We ran DFT-r2SCAN on Cs2Ca2H2ClF3 (Fmmm, no. 69) and found that its enthalpy of formation is -2.44 eV per atom.
We ran DFT-PBEsol on Li2TlAsS4 (I-42m, no. 121) and found that its cell parameter a is 6.590 Å, its unit cell dimension c is 7.978 Å, its theoretical density is 4.039 g/cc, its mean nearest-neighbor separation is 2.381 Å and its average distance from S to the nearest atom is 2.187 Å.